First-principles data

Formula & Case & Functional & Remark & ¹⁷O C_Q [MHz] \\
\hline
a-InGaZnO$_{4}$ at a low density of 5.24 g/cm³ & O atom (bonded to 3 In and 1 Ga; 3.83 Å from the defect) at an O vacancy (charge 0; the missing O was bonded to 2 Ga and 1 Zn; nearest metals Ga at 1.4 Å, Ga at 1.6 Å, Zn at 2.2 Å, Ga at 3.3 Å and In at 3.3 Å) & HSE06 on r2SCAN geometries & such values missed their lab check; a learned potential made the glass & -2.80 \\